Computed values

1. Pt(MeCp)Me3 adsorbed on bare Ir(111), coverage 0.98 per nm², intact: vdW-DF2 (remark: the same calculation in r2SCAN+rVV10 missed its lab check) E_ads (negative for stable adsorption) -0.74 eV
2. aqueous complexation reaction [Ir(H2O)6]³⁺ + NO3⁻ = [Ir(NO3)(H2O)5]²⁺ + H2O, ligand, in any protonation state: nitrate: ωB97M-V/C-PCM//B3LYP-D4 with no outer waters (remark: the same calculation in ωB97M-V/SMD missed its lab check) log10 K_assoc at T = 25 °C 10.5
3. α-quartz SiO2(0001) with 9.7 geminal silanols per nm², recoil ejection of H from the surface, single trajectory, topmost H bonded to 1 surface O atom and given 7.591 eV of kinetic energy along the outward normal, 1.44 nm² supercell, T = 0 K: r²SCAN molecular dynamics spin moment inside the atomic spheres of the hydrogen at 1.43 fs 0.00 μB, spin moment inside the atomic spheres of the hydrogen at 2.99 fs 0.00 μB, spin moment inside the atomic spheres of the hydrogen at 4.88 fs 0.00 μB, spin moment inside the atomic spheres of the hydrogen at 7.6 fs 0.28 μB, spin moment inside the atomic spheres of the hydrogen at 12.1 fs 0.35 μB, spin moment inside the atomic spheres of the hydrogen at 17.94 fs 0.38 μB
4. regular Zn-O bonding site near the all-amorphous interface of SiO2 on InGaZnO4, 0.6 Å into the amorphous SiO2 from interface 1, total charge 0, reaction: Zn-O + H2O → Zn-OH + H-O: RPBE (remark: one path at one site in one model; the bonds that change differ from those named; not checked against measurements) EIS relative to neutral site + H2O(g) 0.08 eV, energy of the transition state with respect to the neutral site plus free H2O 2.62 eV, EFS relative to neutral site + H2O(g) 2.43 eV
5. an isolated pair of neutral Y and Mo atoms, lowest electronic state found: scalar-relativistic r²SCAN HOMO eigenvalue at an interatomic distance of 1.3 Å -4.34 eV, HOMO eigenvalue at an interatomic distance of 1.4 Å -3.56 eV, HOMO eigenvalue at an interatomic distance of 1.5 Å -3.01 eV, HOMO eigenvalue at an interatomic distance of 1.6 Å -2.65 eV, HOMO eigenvalue at an interatomic distance of 1.8 Å -3.25 eV, HOMO eigenvalue at an interatomic distance of 2 Å -3.80 eV
6. bare Si0.5Ge0.5(100) slab with surface dimers buckled in a p(2 × 2) pattern, surface Ge atom (bonded to Si and 2 Ge; level with the surface's top heavy atom): r²SCAN ΔSCF on r²SCAN+rVV10 geometries (remark: one random arrangement of the alloy; a 3p hole stands in for the 3d one) Ge 3d5/2 binding energy (referenced to the vacuum level, calibrated to one measured line) 33.40 eV, Ge 3d5/2 BE shift from the substrate signal -0.52 eV, ΔBE_initial(Ge 3d5/2) vs. substrate peak -0.50 eV, ΔBE_final(Ge 3d5/2) vs. substrate peak -0.02 eV
7. amorphous Al2O3 with 7.2×10¹⁴ OH/cm², reaction O-H* + Mo(NtBu)2(NMe2)2 → O-Mo(NtBu)2(NMe2)* + HNMe2 (Mo(NtBu)2(NMe2)2 = bis(tert-butylimido)bis(dimethylamido)molybdenum) at a full inhibitor layer of bis(dimethylamino)dimethylsilane (bound by SiMe2(NMe2)2 + H* → SiC4H12N* + C2H7N; 1.8 per nm²), 1.11 nm² slab cell, gas phase at 10 Pa: transition-state theory on ωB97M-V//r²SCAN+rVV10 (remark: not checked against measurements; an unconfirmed saddle; crowded by its periodic images; one patch of a glass that a learned potential made; the separated products may be too high; the slab has a lower form; with estimated vibrations) log₁₀ of the net reaction rate per surface site (s⁻¹) at 150 °C, side reactions ignored -10.3, log₁₀ of the net reaction rate per surface site (s⁻¹) at 250 °C, side reactions ignored -9.6, log₁₀ of the net reaction rate per surface site (s⁻¹) at 350 °C, side reactions ignored -9.1
8. gaseous CH3I, name: iodomethane: ωB97M-V//ωB97X-D3(BJ) (remark: not checked against measurements) adiabatic EA (anion relaxes to weakly associated fragments) 0.72 eV, vertical detachment energy (VDE) of the anion as a loosely bound fragment complex 3.03 eV
9. gas-phase reaction GeCl2(OH2) → GeCl2 + H2O: ωB97M(2)//PBE0-D3(BJ) (remark: not checked against measurements) bond dissociation enthalpy (BDE) at 298 K 51.8 kJ/mol
10. amorphous indium gallium zinc oxide with an atomic ratio of In:Ga:Zn = 2:1:1, In atom (bonded to 6 O at 2.07 to 2.63 Å), undefected host, quenched structure no. 5: r2SCAN meta-GGA (remark: such values missed their lab check, which had only other elements; a learned potential made the glass) indium-115 quadrupolar coupling C_Q -226 MHz, electric field gradient asymmetry parameter 0.53
11. Sc,Ta-codoped polar orthorhombic Hf0.5Zr0.5O2 (Pca2₁) with 6.25% Sc and 6.25% Ta on the cation sites, σ = 0, Hf14Zr14Sc2Ta2O64 SQS (one configuration), homogeneous P reversal through P4_2/nmc: r²SCAN+rVV10 volume per cation site at the transition state 33.38 Å³, calculated energy band gap (at the transition state) 4.37 eV
12. pseudomorphic In0.5Al0.5As on In0.5Ga0.5As(001), In atom (bonded to 4 As at 2.62 Å; 0.7 Å into the In0.5Al0.5As from the interface) in a stack: r²SCAN ΔSCF on HSE06 geometries (remark: atoms' shifts narrowly missed their lab check; one small model of the interface; the alloy is an ordered stand-in; includes this model's interface dipole) core-level shift (CLS) of In 3d from its mean binding energy at interior sites of the In0.5Ga0.5As 0.06 eV
13. reaction GaCl2(OH2)(g) + e⁻ → GaCl(OH2)⁺(g) + Cl⁻(g) + e⁻: r²SCAN-D4//ωB97X-D3(BJ) (remark: not checked against measurements) thermochemical threshold at 0 K 7.48 eV
14. an isolated pair of neutral Na and Ba atoms, lowest electronic state found, relative to the separate atoms: scalar-relativistic PBE0 (remark: not checked against measurements) pair interaction energy at an interatomic distance of 1.1 Å 75.11 eV, pair interaction energy at an interatomic distance of 1.2 Å 53.71 eV, pair interaction energy at an interatomic distance of 1.3 Å 39.19 eV, pair interaction energy at an interatomic distance of 1.4 Å 28.82 eV, pair interaction energy at an interatomic distance of 1.5 Å 21.25 eV, pair interaction energy at an interatomic distance of 1.6 Å 15.54 eV
15. adsorbed Al monomer on graphene: rev-vdW-DF2 (remark: the same calculation in r2SCAN+rVV10 missed its lab check on barriers) Ea for hopping along the fast-diffusion direction 0.093 eV
16. monoclinic HfO2 (P21/c), C_O-Mg_Hf pair, charge +2, at a 3-fold site of O, C1 symmetry, local vibrational mode: the 2nd highest of 3, mainly a stretch of O-C: RPBE at r²SCAN's lattice (remark: its lab check passed, but had no case like this) harmonic vibrational wavenumber 1068 cm-1